Simulation summary

| Compound | Space group | System | Functional | Remark | Result |
|---|---|---|---|---|---|
| PtIrSi₂ | P2₁/m, No. 11 | - | DFT (r2SCAN) | doubtful: it includes the strain energy of another functional's geometry | formation energy -0.78 eV per atom |
| CuBe₂ | Fd3̄m, No. 227 | Zn_{Cu} defect, 1 out of 8 | DFT-LDA | - | density of states within about 0.4 eV of the Fermi level 0.166 states/eV per atom |
| Hf₂N₂O | C2/c, No. 15 | (0 0 1) slab, 4.8 Å thick film | PBE0@PBE | - | electron affinity 1.51 eV |
| Mn3Ga | P63/mmc | (0001) surface, 6.1 Å film | SevenNet-0 (machine-learned potential) | - | surface energy 1.79 J/m² |